Formula & Symmetry & Theory & Result \\
\hline
defect chalcopyrite CdAl2S4 & I-4 & r2SCAN & electronic contribution to the dielectric constant from r2SCAN 4.64 \\
Cu4SiS4 & P-43m & HSE06 & theoretical smallest direct band-gap energy E_g,dir 1.19 eV \\
Cs2MgI3Br & Immm & r2SCAN+rVV10 & magnetic moment per atom 0.00 μB/atom \\
CdZnTe₂ & I-42d & r2SCAN & bulk modulus B_0 45 GPa \\